Computed values

CHNH* → CNH* + H* on Al/Ir-terminated IrAl(110) / harmonic transition-state theory on r2SCAN+rVV10//rev-vdW-DF2 (remark: the same calculation in rev-vdW-DF2 missed its lab check on barriers) / log10 of the forward rate constant in s⁻¹ (200 °C): 2.3 / log10 of the forward rate constant in s⁻¹ (300 °C): 4.3 / log10 of the forward rate constant in s⁻¹ (400 °C): 5.7 / log10 of the backward rate constant in s⁻¹ (300 °C, per site at unit coverages): -1.1
Al(CH2CHCH2)(ads) → Al(ads) + CH2CHCH2(ads) on RhAl(110) with mixed Al/Rh termination / harmonic transition-state theory on rev-vdW-DF2 (remark: this method missed its lab check on barriers) / log10 of the forward rate constant in s⁻¹ (200 °C): 5.1 / log10 of the forward rate constant in s⁻¹ (300 °C): 6.2 / log10 of the forward rate constant in s⁻¹ (400 °C): 6.9 / log10 of the backward rate constant in s⁻¹ (300 °C, per site at unit coverages): 6.9
scission of surface-bound CHC(O)CHCO into surface-bound OCCHCO and CH on Co(0001) / harmonic transition-state theory on RPBE//rev-vdW-DF2 / log10 of the forward rate constant in s⁻¹ (200 °C): 10.6 / log10 of the forward rate constant in s⁻¹ (300 °C): 11.0 / log10 of the forward rate constant in s⁻¹ (400 °C): 11.4 / log10 of the backward rate constant in s⁻¹ (300 °C, per site at unit coverages): 6.7
surface decomposition of SiCl3I* to SiCl2I* + Cl* on the Si termination of NbSi2(10-12) / harmonic transition-state theory on rev-vdW-DF2 (remark: this method missed its lab check on barriers; further bonds break past the saddle) / log10 of the forward rate constant in s⁻¹ (200 °C): 8.0 / log10 of the forward rate constant in s⁻¹ (300 °C): 8.9 / log10 of the forward rate constant in s⁻¹ (400 °C): 9.5 / log10 of the backward rate constant in s⁻¹ (300 °C, per site at unit coverages): -3.4 / log10 of the reaction probability per collision from the gas (300 °C): -3.1
dissociation of adsorbed SiCl2 into SiCl* and Cl* on Si-terminated t-MoSi2(112) (tetragonal) / harmonic transition-state theory on rev-vdW-DF2 (remark: this method missed its lab check on barriers) / log10 of the forward rate constant in s⁻¹ (200 °C): 9.4 / log10 of the forward rate constant in s⁻¹ (300 °C): 10.0 / log10 of the forward rate constant in s⁻¹ (400 °C): 10.4 / log10 of the reaction probability per collision from the gas (300 °C): 0.0
step HI* + Cl* → HCl* + I* on the (111) facet of Cu / harmonic transition-state theory on rev-vdW-DF2 (remark: this method missed its lab check on barriers; no saddle, as the path falls straight to the products) / log10 of the forward rate constant in s⁻¹ (200 °C, per site at unit coverages): 13.0 / log10 of the forward rate constant in s⁻¹ (300 °C, per site at unit coverages): 12.7 / log10 of the forward rate constant in s⁻¹ (400 °C, per site at unit coverages): 12.5 / log10 of the backward rate constant in s⁻¹ (300 °C, per site at unit coverages): 8.0
SiHCl3* → SiHCl2* + Cl* on Co/Si-terminated CoSi2(110) / harmonic transition-state theory on r2SCAN+rVV10//rev-vdW-DF2 (remark: the same calculation in rev-vdW-DF2 missed its lab check on barriers; it probably has a faster way to split) / log10 of the forward rate constant in s⁻¹ (200 °C): 9.2 / log10 of the forward rate constant in s⁻¹ (300 °C): 9.7 / log10 of the forward rate constant in s⁻¹ (400 °C): 10.1 / log10 of the backward rate constant in s⁻¹ (300 °C, per site at unit coverages): 0.3 / log10 of the reaction probability per collision from the gas (300 °C): -2.6
hfac ligand loss from Ir(hfac)(CO)* to give Ir(CO)* and hfac* on Ir(211), hfac: hexafluoroacetylacetonate / harmonic transition-state theory on optB88-vdW//rev-vdW-DF2 (remark: the same calculation in rev-vdW-DF2 missed its lab check on barriers; no saddle was found on the path) / log10 of the forward rate constant in s⁻¹ (200 °C): 11.9 / log10 of the forward rate constant in s⁻¹ (300 °C): 12.4 / log10 of the forward rate constant in s⁻¹ (400 °C): 12.7 / log10 of the backward rate constant in s⁻¹ (300 °C, per site at unit coverages): 9.0
Co(CH2CHCH2)(CO)* → Co(CO)* + CH2CHCH2* on Co/Si-terminated CoSi(100) with 12.8 Si/nm² preadsorbed, slab area 1.17 × 10⁻¹⁴ cm² per cell / harmonic transition-state theory on optB88-vdW//rev-vdW-DF2 (remark: the same calculation in rev-vdW-DF2 missed its lab check on clean surfaces' barriers; the surface itself rearranges; the layer rearranges into a higher form than its reference, and a lower one may exist) / log10 of the forward rate constant in s⁻¹ (200 °C): 2.8 / log10 of the forward rate constant in s⁻¹ (300 °C): 4.7 / log10 of the forward rate constant in s⁻¹ (400 °C): 6.0 / log10 of the backward rate constant in s⁻¹ (300 °C, per site at unit coverages): -1.7
dissociation of adsorbed SiH3CH2CHCH2 into adsorbed SiH2CH2CHCH2 and an adsorbed H atom on Si-terminated IrSi(011) (axes b < a < c) / harmonic transition-state theory on rev-vdW-DF2 (remark: this method missed its lab check on barriers; a pose with a barely broken bond is lower; it probably has a faster way to split) / log10 of the forward rate constant in s⁻¹ (200 °C): 9.0 / log10 of the forward rate constant in s⁻¹ (300 °C): 9.5 / log10 of the forward rate constant in s⁻¹ (400 °C): 9.8
reaction N2H4* → 2 NH2* on Ru(0001) precovered with 1.3 (EtCp) per nm², slab area 1.59 × 10⁻¹⁴ cm² per cell / harmonic transition-state theory on rev-vdW-DF2 (remark: this method missed its lab check on clean surfaces' barriers) / log10 of the forward rate constant in s⁻¹ (200 °C): 10.3 / log10 of the forward rate constant in s⁻¹ (300 °C): 10.8 / log10 of the forward rate constant in s⁻¹ (400 °C): 11.2 / log10 of the backward rate constant in s⁻¹ (300 °C, per site at unit coverages): -4.7
reaction Rh(CH2CHCHCH2)(Cp)* → Rh(cyclo[CCHCHCHCH])(CH2CHCHCH2)* + H* on Rh(111) / harmonic transition-state theory on RPBE//rev-vdW-DF2 / log10 of the forward rate constant in s⁻¹ (200 °C): 6.4 / log10 of the forward rate constant in s⁻¹ (300 °C): 7.4 / log10 of the forward rate constant in s⁻¹ (400 °C): 8.2 / log10 of the backward rate constant in s⁻¹ (300 °C, per site at unit coverages): 1.9 / log10 of the reaction probability per collision from the gas (300 °C): -5.2
the reaction cyclo[CCCHCHCHCH]* → CCHCHCHCHC* on Si-terminated C54-TiSi2(111) / harmonic transition-state theory on optB88-vdW//rev-vdW-DF2 (remark: the same calculation in rev-vdW-DF2 missed its lab check on barriers; the surface itself rearranges; a much lower path may exist) / log10 of the forward rate constant in s⁻¹ (200 °C): -9.4 / log10 of the forward rate constant in s⁻¹ (300 °C): -5.5 / log10 of the forward rate constant in s⁻¹ (400 °C): -2.8 / log10 of the backward rate constant in s⁻¹ (300 °C): 3.2
the reaction cyclo[CH2CH2CHCHCH]* → CpH* + H* on Ni/Si-terminated NiSi(111) / harmonic transition-state theory on rev-vdW-DF2 (remark: this method missed its lab check on barriers) / log10 of the forward rate constant in s⁻¹ (200 °C): 0.4 / log10 of the forward rate constant in s⁻¹ (300 °C): 2.6 / log10 of the forward rate constant in s⁻¹ (400 °C): 4.1 / log10 of the backward rate constant in s⁻¹ (300 °C, per site at unit coverages): 4.8
reaction SiBr3I* → SiBr2I* + Br* on Si-terminated ZrSi2(021) (axes c < a < b) / harmonic transition-state theory on r2SCAN+rVV10//rev-vdW-DF2 (remark: the same calculation in rev-vdW-DF2 missed its lab check on barriers; the path may rise further; only an estimate, as no saddle converged) / log10 of the forward rate constant in s⁻¹ (200 °C): 11.9 / log10 of the forward rate constant in s⁻¹ (300 °C): 12.0 / log10 of the forward rate constant in s⁻¹ (400 °C): 12.0 / log10 of the backward rate constant in s⁻¹ (300 °C, per site at unit coverages): -4.9 / log10 of the reaction probability per collision from the gas (300 °C): -0.1
surface reaction NH3(ads) + F(ads) → NH2(ads) + HF(ads) on Mo(110) bearing 7.1 preadsorbed F per nm², slab area 1.12 × 10⁻¹⁴ cm² per cell / harmonic transition-state theory on optB88-vdW//rev-vdW-DF2 (remark: the same calculation in rev-vdW-DF2 missed its lab check on clean surfaces' barriers; the layer rearranges into a higher form than its reference, and a lower one may exist) / log10 of the forward rate constant in s⁻¹ (200 °C, per site at unit coverages): 3.0 / log10 of the forward rate constant in s⁻¹ (300 °C, per site at unit coverages): 4.8 / log10 of the forward rate constant in s⁻¹ (400 °C, per site at unit coverages): 6.0
AlH(CH3)Cl* → Al(CH3)Cl* + H* on Al/Sc-terminated Al3Sc(111) / harmonic transition-state theory on optB88-vdW//rev-vdW-DF2 (remark: the same calculation in rev-vdW-DF2 missed its lab check on barriers) / log10 of the forward rate constant in s⁻¹ (200 °C): 12.8 / log10 of the forward rate constant in s⁻¹ (300 °C): 12.8 / log10 of the forward rate constant in s⁻¹ (400 °C): 12.8 / log10 of the backward rate constant in s⁻¹ (300 °C, per site at unit coverages): 9.3 / log10 of the reaction probability per collision from the gas (300 °C): 0.0
Al* + TaF5* → AlF* + TaF4* on Al-terminated Al3Ta(110) / harmonic transition-state theory on r2SCAN+rVV10//rev-vdW-DF2 (remark: the same calculation in rev-vdW-DF2 missed its lab check on barriers) / log10 of the forward rate constant in s⁻¹ (200 °C, per site at unit coverages): 4.7 / log10 of the forward rate constant in s⁻¹ (300 °C, per site at unit coverages): 6.2 / log10 of the forward rate constant in s⁻¹ (400 °C, per site at unit coverages): 7.3 / log10 of the backward rate constant in s⁻¹ (300 °C, per site at unit coverages): 6.4
reaction Ti(cyclo[CCHCHCHCH])(CH3)2(Cp)* → Ti(CH3)2(Cp)* + cyclo[CCHCHCHCH]* on Al-terminated Al3Ti(110) / harmonic transition-state theory on r2SCAN+rVV10//rev-vdW-DF2 (remark: the same calculation in rev-vdW-DF2 missed its lab check on barriers; the barrier may be too low, as DFT didn't follow the whole path) / log10 of the forward rate constant in s⁻¹ (200 °C): 3.2 / log10 of the forward rate constant in s⁻¹ (300 °C): 5.0 / log10 of the forward rate constant in s⁻¹ (400 °C): 6.3
the reaction CH3CH(CH3)NCHCHNC(CH)CH3* → CH3C(CH)NCHCHNC(CH3)CH3* + H* on Al/Ni-terminated NiAl(110) / harmonic transition-state theory on optB88-vdW//rev-vdW-DF2 (remark: the same calculation in rev-vdW-DF2 missed its lab check on barriers) / log10 of the forward rate constant in s⁻¹ (200 °C): 4.2 / log10 of the forward rate constant in s⁻¹ (300 °C): 5.8 / log10 of the forward rate constant in s⁻¹ (400 °C): 6.9 / log10 of the backward rate constant in s⁻¹ (300 °C, per site at unit coverages): 6.8
H abstraction from adsorbed cyclo[CH2CH2CH2CH2CH] giving adsorbed cyclo[CH2CH2CH2CHCH] and adsorbed H on Al-terminated θ-CuAl2(001) / harmonic transition-state theory on rev-vdW-DF2 (remark: this method missed its lab check on barriers) / log10 of the forward rate constant in s⁻¹ (200 °C): 3.5 / log10 of the forward rate constant in s⁻¹ (300 °C): 5.2 / log10 of the forward rate constant in s⁻¹ (400 °C): 6.3 / log10 of the backward rate constant in s⁻¹ (300 °C, per site at unit coverages): 5.9
the reaction Al(CH3)3* + TiBr4* → Al(CH3)3Br* + TiBr3* on Al-terminated γ-TiAl(110) / harmonic transition-state theory on RPBE//rev-vdW-DF2 (remark: may include the slab's own magnetism; the path may rise further; a much lower path may exist; only an estimate, as no saddle converged) / log10 of the forward rate constant in s⁻¹ (200 °C, per site at unit coverages): -16.3 / log10 of the forward rate constant in s⁻¹ (300 °C, per site at unit coverages): -11.3 / log10 of the forward rate constant in s⁻¹ (400 °C, per site at unit coverages): -7.8 / log10 of the backward rate constant in s⁻¹ (300 °C, per site at unit coverages): -11.7
dissociation of adsorbed CH2OH into CHOH* and H* on Si-terminated t-WSi2(112) (tetragonal) / harmonic transition-state theory on rev-vdW-DF2 (remark: this method missed its lab check on barriers) / log10 of the forward rate constant in s⁻¹ (200 °C): -2.6 / log10 of the forward rate constant in s⁻¹ (300 °C): 0.1 / log10 of the forward rate constant in s⁻¹ (400 °C): 1.9
the reaction Ti(CH3)(NH3)Cl3* → Ti(CH3)(NH2)Cl3* + H* on N/Ti-terminated TiN(100) / harmonic transition-state theory on RPBE//rev-vdW-DF2 / log10 of the forward rate constant in s⁻¹ (200 °C): -1.5 / log10 of the forward rate constant in s⁻¹ (300 °C): 0.9 / log10 of the forward rate constant in s⁻¹ (400 °C): 2.6 / log10 of the backward rate constant in s⁻¹ (300 °C, per site at unit coverages): 3.7
H loss from cyclo[CH2CH2CH2CH2CH2]* to the surface, giving cyclo[CH2CH2CH2CH2CH]* + H*, on Al/Co-terminated CoAl(110) / harmonic transition-state theory on r2SCAN+rVV10//rev-vdW-DF2 (remark: the same calculation in rev-vdW-DF2 missed its lab check on barriers; the slab's lower magnetic state isn't used) / log10 of the forward rate constant in s⁻¹ (200 °C): 6.9 / log10 of the forward rate constant in s⁻¹ (300 °C): 7.9 / log10 of the forward rate constant in s⁻¹ (400 °C): 8.7 / log10 of the backward rate constant in s⁻¹ (300 °C, per site at unit coverages): 5.0 / log10 of the reaction probability per collision from the gas (300 °C): -3.0
reaction Hf(N(CH3)2)(NH3)* → Hf(N(CH3)2)* + NH3* on Hf/N-terminated HfN(100) / harmonic transition-state theory on optB88-vdW//rev-vdW-DF2 (remark: the same calculation in rev-vdW-DF2 missed its lab check on barriers; the program warned about an electronic state) / log10 of the forward rate constant in s⁻¹ (200 °C): 3.0 / log10 of the forward rate constant in s⁻¹ (300 °C): 4.6 / log10 of the forward rate constant in s⁻¹ (400 °C): 5.7 / log10 of the backward rate constant in s⁻¹ (300 °C, per site at unit coverages): 5.8
scission of surface-bound SiH3SiH2 into surface-bound SiH3 and SiH2 on Ni(111) / harmonic transition-state theory on RPBE//rev-vdW-DF2 (remark: the path may rise further; a lower path, on which other bonds change too, may exist; only an estimate, as no saddle converged; further bonds break past the saddle) / log10 of the forward rate constant in s⁻¹ (200 °C): 4.4 / log10 of the forward rate constant in s⁻¹ (300 °C): 5.7 / log10 of the forward rate constant in s⁻¹ (400 °C): 6.6 / log10 of the backward rate constant in s⁻¹ (300 °C, per site at unit coverages): -0.8
decomposition of surface-bound WO(OH) to surface-bound WO2 and hydrogen adatom on W(110) / harmonic transition-state theory on rev-vdW-DF2 (remark: this method missed its lab check on barriers) / log10 of the forward rate constant in s⁻¹ (200 °C): 7.5 / log10 of the forward rate constant in s⁻¹ (300 °C): 8.5 / log10 of the forward rate constant in s⁻¹ (400 °C): 9.2 / log10 of the backward rate constant in s⁻¹ (300 °C, per site at unit coverages): 1.5
CH2CC* → CH2* + C2* over the Si-terminated (011) facet of RhSi (MnP-type structure, b < a < c) / harmonic transition-state theory on rev-vdW-DF2 (remark: this method missed its lab check on barriers) / log10 of the forward rate constant in s⁻¹ (200 °C): 0.4 / log10 of the forward rate constant in s⁻¹ (300 °C): 2.6 / log10 of the forward rate constant in s⁻¹ (400 °C): 4.3 / log10 of the backward rate constant in s⁻¹ (300 °C, per site at unit coverages): 8.1
reaction Ru(chd)(CO)* → Ru(CO)* + chd* on Al-terminated RuAl(100), chd: 1,3-cyclohexadiene / harmonic transition-state theory on RPBE//rev-vdW-DF2 (remark: only an estimate, as no saddle converged) / log10 of the forward rate constant in s⁻¹ (200 °C): -2.1 / log10 of the forward rate constant in s⁻¹ (300 °C): 0.8 / log10 of the forward rate constant in s⁻¹ (400 °C): 2.8 / log10 of the backward rate constant in s⁻¹ (300 °C, per site at unit coverages): 4.1
surface reaction SiClN(C(CH3)(NCH3))(CH3)(ads) → Me-amd(ads) + SiCl(ads) on δ-Ni2Si(100) (Ni termination, b < a < c), Me-amd: N,N'-dimethylacetamidinate / harmonic transition-state theory on RPBE//rev-vdW-DF2 / log10 of the forward rate constant in s⁻¹ (200 °C): 6.2 / log10 of the forward rate constant in s⁻¹ (300 °C): 7.3 / log10 of the forward rate constant in s⁻¹ (400 °C): 8.0 / log10 of the backward rate constant in s⁻¹ (300 °C, per site at unit coverages): 7.9
surface decomposition of SiHCl* to SiCl* + H* on the Si termination of Mo3Si(110) / harmonic transition-state theory on optB88-vdW//rev-vdW-DF2 (remark: the same calculation in rev-vdW-DF2 missed its lab check on barriers) / log10 of the forward rate constant in s⁻¹ (200 °C): 10.3 / log10 of the forward rate constant in s⁻¹ (300 °C): 10.8 / log10 of the forward rate constant in s⁻¹ (400 °C): 11.2